First-principles data

We ran GGA-PBEsol on orthorhombic YRhAuSi [Cmcm, #63] and found that its density is 9.46 g/cm³, its energy above competing phases is 32 meV/atom and its states at Fermi level is 0.52 per eV per atom.
We ran r²SCAN on monoclinic Ag₄Mg₈ZnAl₃Te₁₆ [Pm, #6] and found that its volume is 32.2 Å³ per atom.
We ran HSE06, with the vacuum from r2SCAN+rVV10 on trigonal lithium hafnium chloride(0001) surface [P3̄1m, #162] and found that its ionisation energy by HSE06 is 9.10 eV and its electron affinity by HSE06 is 4.01 eV.
When tetragonal Cu₂CdSiS₄ [I4̄2m, #121] is calculated with HSE, the net moment is 0.00 μB per atom.
We ran r²SCAN on alpha-pentatantalum trisilicide and found that its density is 13.01 g/cm³, its energy above competing phases is 53 meV/atom, its cohesive energy is 7.34 eV/atom and its states at Fermi level is 0.42 per eV per atom. In the lab, it shows a density of 13.06 g/cm³ (given as specific gravity).
When monoclinic Hf₄PbC₃Bi [P2/m, #10] is calculated with r²SCAN, the density is 11.89 g/cm³, the energy above competing phases is 10 meV/atom, the cohesive energy is 6.76 eV/atom and the states at Fermi level is 0.16 per eV per atom.
We ran r2SCAN+rVV10 on HfTi3O8 [P-1] and found that its density is 6.17 g/cm³, its energy above competing phases is 40 meV/atom and its cohesive energy is 7.15 eV/atom.
When rhombohedral SrCe₂O₄ [R3̄m, #166] is calculated with r²SCAN, the net moment is 0.00 μB per atom.